Computed values

With r2SCAN+rVV10, we obtain for a 5-atom Ta nanocluster on the CH₃-capped Si(111) surface, one CH₃ per top Si atom (lowest form found, unreacted with the surface) (remark: this method missed its lab check; includes a change of depth between the clusters; rests on an intact structure that is metastable against reacting with the surface) a fragmentation energy into adsorbed clusters of 3 and 2 atoms of 7.32 eV.